DFT results

Formula; Symmetry; Case; Functional; Result
Hf2Ta2AlC3; P63/mmc; -; AM05; density of states within about 0.4 eV of the Fermi level 0.255 states/eV per atom
Hf3Zr2Se6Te4; #156; tantalum substituting for zirconium (site 1 of 2), 1 of 6 replaced; rVV10; substitution energy 2.00 eV